{"compound": "TlCuPuSe3", "space_group": "Cmcm", "method": "r²SCAN+rVV10", "Tl 6s orbital occupancy per atom": 1.9, "band center ε_6s − E_VBM of occupied Tl states [eV]": -4.46, "Tl 6p orbital occupancy per atom": 0.9, "Cu 3d orbital occupancy per atom": 9.7, "band center ε_3d − E_VBM of occupied Cu states [eV]": -2.12, "Pu 6d orbital occupancy per atom": 2.5}
{"compound": "PSc6Se2Te3", "space_group": "#12", "method": "r2SCAN", "Sc 3d orbital occupancy per atom": 1.9, "normalized first moment of the occupied Sc 3d projected density of states about EF [eV]": -2.78, "P 3p orbital occupancy per atom": 4.0, "normalized first moment of the occupied P 3p projected density of states about EF [eV]": -3.84, "Te 5s orbital occupancy per atom": 1.7, "normalized first moment of the occupied Te 5s projected density of states about EF [eV]": -12.39}
{"compound": "BaSe4Y2", "space_group": "#63", "method": "r²SCAN+rVV10", "Ba 5p orbital occupancy per atom": 6.0, "band center ε_5p − E_VBM of occupied Ba states [eV]": -12.27, "Y 4d orbital occupancy per atom": 1.8, "Se 4p orbital occupancy per atom": 4.9, "band center ε_4p − E_VBM of occupied Se states [eV]": -1.81}
{"compound": "Ir5NbV4", "space_group": "#123", "method": "r2SCAN", "Nb 4d orbital occupancy per atom": 4.2, "normalized first moment of the occupied Nb 4d projected density of states about EF [eV]": -2.69, "V 3d orbital occupancy per atom": 3.8, "normalized first moment of the occupied V 3d projected density of states about EF [eV]": -2.36, "Ir 5d orbital occupancy per atom": 7.9, "normalized first moment of the occupied Ir 5d projected density of states about EF [eV]": -3.57}
{"compound": "Na3PaS6Sn2", "space_group": "#12", "method": "r2SCAN", "S 3p orbital occupancy per atom": 4.7, "band center ε_3p − E_VBM of occupied S states [eV]": -2.61}
{"compound": "AuIrMgZn", "space_group": "#47", "method": "r2SCAN", "Ir 5d orbital occupancy per atom": 8.6, "normalized first moment of the occupied Ir 5d projected density of states about EF [eV]": -2.29, "Au 5d orbital occupancy per atom": 9.7, "normalized first moment of the occupied Au 5d projected density of states about EF [eV]": -5.41, "Zn 3d orbital occupancy per atom": 10, "normalized first moment of the occupied Zn 3d projected density of states about EF [eV]": -7.46}
{"compound": "AgCl6MgTl", "space_group": "#163", "method": "r²SCAN+rVV10", "Tl 6s orbital occupancy per atom": 1.1, "band center ε_6s − E_VBM of occupied Tl states [eV]": -6.67, "Tl 6p orbital occupancy per atom": 1.3, "Ag 4d orbital occupancy per atom": 9.9, "band center ε_4d − E_VBM of occupied Ag states [eV]": -1.51, "Cl 3p orbital occupancy per atom": 5.5}
{"compound": "C14H18Br4GeN2", "space_group": "C2/m", "method": "r²SCAN+rVV10", "N 2p orbital occupancy per atom": 3.3, "band center ε_2p − E_VBM of occupied N states [eV]": -5.30, "H 1s orbital occupancy per atom": 0.7, "band center ε_1s − E_VBM of occupied H states [eV]": -5.19, "Ge 4s orbital occupancy per atom": 1.2, "band center ε_4s − E_VBM of occupied Ge states [eV]": -9.31}